Simulation summary

trigonal ordered In0.5Ga0.5P0.5Sb0.5 (P3m1, No. 156), (0001) biaxial strain ε_∥ = -2.4%, ordered-cell indexing by DFT (PBE) => calculated electronic gap between occupied and empty levels 0.000 eV